With DFT (LDA), we obtain for the (010) surface plane of TiNiSi-type PtTiGe (slab thickness = 5.8 Å) a work function Φ of 4.8 eV. With r²SCAN+rVV10, we obtain for a two-dimensional (2D) nanosheet of brucite-type H₂CoO₂ (2-layer slab) a work function Φ of 1.8 eV.